Calculated properties

According to PET-OMAD-S (machine-learned potential), Pt2Mo-type MoNi2 (space group Immm, orthorhombic) ((001) in-plane biaxial strain of -3%) has a volume of 11.5 Å³/atom.